DFT results

- Rb2HgPuCl6 (No. 2): r²SCAN+rVV10 energy above the ground-state hull 136 meV atom⁻¹, E_coh 3.38 eV per atom, mass density 4.15 g/cc, SOC-corrected formation energy -1.989 eV per atom
- NaCu2NbS4 (No. 40): r2SCAN first-order pressure coefficient of the electronic gap -80.8 meV/GPa, calculated ∂Eg/∂(ln V) 0.88 eV, calculated slope of the minimum direct gap vs. ln(V/V0) 0.67 eV, bulk modulus 10.9 GPa
- Sr8P2N3 (No. 12): r²SCAN+rVV10 magnetic moment 0.07 μ_B/atom
- Y2Pd5Sn2 (No. 123): r2SCAN mean atomic volume 19.7 Å3/atom
- TlLaTeS (No. 166): r²SCAN+rVV10 shifted to the HSE06 gap calculated absorption onset relative to the band gap 0.52 eV, direct optical absorption onset E_onset at 10 μm⁻¹ 2.52 eV, α at 589 nm (direct transitions only) 0.32 per μm, ideal solar cell efficiency η (thickness L = 0.5 μm, direct absorption) 13.8 %
- alpha-FeP4 (No. 14): r2SCAN bulk modulus K 143 GPa
- TlYBi2O6 (No. 146): r²SCAN shifted to the HSE06 gap RI (long-wavelength limit) 2.28, high-frequency dielectric constant 5.18, RI at 589 nm 2.38, Δn (long-wavelength limit) 0.083, birefringence at 589 nm 0.108, Abbe number Vd 16
- Na3Mn3CrS8 (No. 166): r2SCAN E_f -1.08 eV per atom
- Mg2Hf3Zn2 (No. 65): r2SCAN number of electrons in occupied 5d states per Hf atom 3.2, Hf 5d-band center vs. EF (occupied states) -1.67 eV, number of electrons in occupied 3d states per Zn atom 10, Zn 3d-band center vs. EF (occupied states) -7.51 eV
- Li6MgO4 (P42/nmc): r2SCAN minimum lithium–oxygen bond distance d_min 1.91 Å, minimum magnesium–oxygen bond distance d_min 1.96 Å
- Na2Pd6P (No. 225): r2SCAN real part of the dielectric constant at a wavelength of 633 nm -5.1, imaginary part of the dielectric function at 633 nm 9.6
- Mg16AgAl12 (No. 8): r2SCAN elastic constant C44 37.8 GPa, elastic constant C55 23.0 GPa, elastic constant C66 21.7 GPa, elastic constant C15 -1.4 GPa, elastic constant C25 0.2 GPa, elastic constant C35 -2.5 GPa
- La4Cu3O4S4 (No. 121): r2SCAN unscreened plasma energy of the conduction electrons 1.58 eV, lowest unscreened intraband plasma energy over electric-field directions 0.86 eV, lowest plasmon energy ħω_pl 0.78 eV, above-plasmon transparency window width 0.92 eV, solar absorptance αs (opaque) 80 %, visible light transmittance of a 10 nm film 87 %
- Hf4Ir7Ge6 (Im-3m): r2SCAN average Bader charge of Hf 1.88 e, average Bader charge of Ir -1.10 e, average Bader charge of Ge 0.03 e
- Sc2TaRu3 (No. 65): r2SCAN DOS at the Fermi level 0.28 per eV per atom
- ScIn2 (No. 65): r2SCAN Sc 3d PDOS at EF (states/eV/Sc atom) 0.77, In 5s PDOS at EF (states/eV/In atom) 0.054, In 5p PDOS at EF (states/eV/In atom) 0.21
- Y2Pd5Pt (No. 55): r2SCAN ε2^inter(0.5 eV) 6.4, ε2^inter(0.75 eV) 3.0, ε2^inter(1 eV) 2.2, ε2^inter(1.25 eV) 12, ε2^inter(1.5 eV) 11, ε2^inter(2 eV) 15
- Ba2SnAs2 (No. 14): r²SCAN+rVV10 shifted to the HSE06 gap RI (long-wavelength limit) 3.48, high-frequency dielectric constant 12.1, RI at 589 nm 3.59, Δn (long-wavelength limit) 0.249, birefringence at 589 nm 0.744, direct optical absorption onset E_onset at 1 μm⁻¹ 0.96 eV
- CeAuGeH (No. 129): HSE06 calculated band-gap energy 0.00 eV
- BiCr3(BO3)4 (No. 155): HSE06 calculated minimum direct band gap 4.48 eV, calculated band gap including spin-orbit coupling 3.95 eV
- C5H3ClCuNS (No. 14): r²SCAN+rVV10 minimum carbon–hydrogen bond distance d_min 1.08 Å, minimum carbon–nitrogen bond distance d_min 1.34 Å, first-neighbor distance r(C–C) 1.38 Å, minimum carbon–chlorine bond distance d_min 1.73 Å, minimum carbon–sulfur bond distance d_min 1.75 Å, minimum copper–nitrogen bond distance d_min 1.96 Å
- P2Se (P21/m): r²SCAN+rVV10 CBM effective mass 0.26 m_e
- ZnSnVF6 (No. 163): r²SCAN+U electron DOS effective mass 0.40 m_e, Nc at 300 K 6.4e+18 cm⁻³, energy offset of the next same-spin conduction band 1.23 eV, energy of the opposite-spin conduction band minimum above the CBM 0.11 eV, hole eff. mass 24 m_e, m*_DOS,h 11 m_e
- W3Ir2N (No. 213): r2SCAN number of electrons in occupied 5d states per W atom 4.8, W 5d-band center vs. EF (occupied states) -3.54 eV, number of electrons in occupied 5d states per Ir atom 7.8, Ir 5d-band center vs. EF (occupied states) -3.86 eV, number of electrons in occupied 2p states per N atom 4.1, N 2p-band center vs. EF (occupied states) -6.73 eV
- La3CuGa3Ge2 (No. 189): r2SCAN La 5d PDOS at EF (states/eV/La atom) 0.66, La 4f PDOS at EF (states/eV/La atom) 0.077, Cu 3d PDOS at EF (states/eV/Cu atom) 0.19, Ga 4s PDOS at EF (states/eV/Ga atom) 0.065, Ga 4p PDOS at EF (states/eV/Ga atom) 0.25, Ge 4s PDOS at EF (states/eV/Ge atom) 0.016
- Zn5In (No. 12): r2SCAN average atomic basin volume of zinc from Bader analysis 16.1 Å^3, average atomic basin volume of indium from Bader analysis 22.5 Å^3
- KTl2USe4 (P2/m): HSE06 calculated band-gap energy 1.12 eV
- Sr3In2As4 (C2/m): r²SCAN+rVV10 CBM effective mass 0.33 m_e
- Au4BrCl3 (No. 35): r²SCAN+rVV10 energy above the ground-state hull 17 meV atom⁻¹, E_coh 2.83 eV per atom, mass density 8.09 g/cc, SOC-corrected formation energy -0.223 eV per atom
- La2Pd4CuSb3 (No. 115): r2SCAN real part of the dielectric constant at a wavelength of 633 nm 3.7, imaginary part of the dielectric function at 633 nm 13
- V6Ru5Ir (No. 10): r2SCAN DOS at the Fermi level 0.45 per eV per atom
- AgRe2O8 (No. 2): r²SCAN+rVV10 effective mass of holes at 6° to the b-axis 3.0 m_e, mh* (5° from c*) 9.5 m_e, mh at 7° to the (100) plane normal 18 m_e